a Si dangling bond (backed by three Si) with added Cl near the interface of HfSiO4 on Si(001), 0.6 Å into the Si from interface 2, the lower (001) face of Si against HfSiO4 by r2SCAN (remark: one site in one model; the site was built around H, so may be tight; a lower structure may be missing; not checked against measurements) -> chlorine binding energy (positive when bound, relative to the free atom) for a charge-conserving reaction at q = 0 3.96 eV, BE relative to gas-phase atomic Cl (EF − EV = 0 in Si, positive = favorable binding) 3.96 eV, Cl binding energy with respect to the isolated atom, Fermi energy at the centre of the Si band gap (positive if binding is favourable) 3.96 eV, chlorine binding energy referenced to the free atom for a Fermi level at the silicon conduction band edge (positive when bound) 3.80 eV
wurtzite ZnO in P6₃mc, hexagonal, Ag_Zn-Na_Zn complex, charge 0, spin 1, about Cs symmetry, nucleus: Na with 4 O at 2.17 to 2.24 Å, part of the defect, 3.2 Å from the atom with the most spin by DD-PBE0 on HSE06 geometries -> sodium-23 electric quadrupole coupling constant eQV_zz/h 1.89 MHz, integrated spin magnetization in the atom's Voronoi volume 0.001 electrons
reaction 6 W(s) + (CH3)3CNH2(g) → W2N(s) + 4 WC(s) + 11/2 H2(g) by optB88-vdW//rev-vdW-DF2 (remark: not checked against measurements) -> ΔEel for the reaction -0.29 eV, ΔG at 200 °C with each gas at 1 bar -3.80 eV, ΔG at 300 °C with each gas at 1 bar -4.27 eV, ΔG at 400 °C with each gas at 1 bar -4.75 eV
orthorhombic Ni1 Si1 in Pnma, orthorhombic, F-O pair (F off-centre on a vacant Si site and O off-centre on a vacant Ni site), MnP-type structure, 96-site supercell by PBEsol on rescaled r2SCAN geometries (remark: not checked against measurements; may include binding to the vacancies beside the guests; the two sharing one site, which wasn't tried, may be lower; the interaction reaches far, so further shells and periodic images may matter; only an order of magnitude, with no vibrational entropy) -> base-10 logarithm of the mass-action constant for pair formation at 100 °C (dilute solution, concentrations per host atom) 13.3, base-10 logarithm of the mass-action constant for pair formation at 400 °C (dilute solution, concentrations per host atom) 7.5
monoclinic Ga₂O₃, Fe_Ga-Si_Ga complex, global-minimum configuration found for each charge state by r2SCAN (remark: the pair may not be bound; its two charges lie on unlike sites or axes; not checked against measurements) -> trap level Et − Ev (+2/+1) 0.26 eV, pressure coefficient of ε(+2/+1) − EV 16 meV/GPa, pressure coefficient of the (+2/+1) transition level relative to the conduction band, as depth below the CBM 29 meV/GPa
clean (-111) face of ZrO₂ in the monoclinic phase, surface Zr atom (bonded to 6 O, and to Cl of the adsorbate; 1.3 Å below the adsorbate-free surface's top heavy atom; one of 3 alike) beside reacted SOCl2 (split into ClOS (on O and Zr) and Cl (on Zr)), adsorbed at an areal density of 0.75/nm² by r2SCAN+rVV10 (remark: other products may be lower) -> Zr-O bond length (min) 2.04 Å, maximum Zr–O bond length 2.21 Å, d(Zr–Cl_ads) 2.66 Å
gas-phase ligand-exchange reaction HfI₄ + In(CH₃)₃ → Hf(CH₃)I₃ + In(CH₃)₂I by PBE0-D3(BJ)//ωB97X-D3(BJ) (remark: not checked against measurements) -> enthalpy of reaction at 298 K -11.8 kJ mol⁻¹
Mo(110) with half a monolayer of O adsorbed at three-fold hollows in a (2×1) pattern, C atom (in C8H21N2Si; bonded to 2 H, N and C; one of 4 alike) of reacted SiH2(NEt2)2 (split into C8H21N2Si (on O) and H (on Mo)), adsorbed at an areal density of 0.55/nm² by r2SCAN+rVV10 (remark: other products may be lower) -> C-H bond length (min) 1.09 Å, maximum C–H bond length 1.10 Å, length of the C–N bond 1.47 Å, internuclear distance of the carbon-carbon bond 1.52 Å, height along the surface normal, measured from the adsorbate-free slab's topmost heavy atom 2.9 Å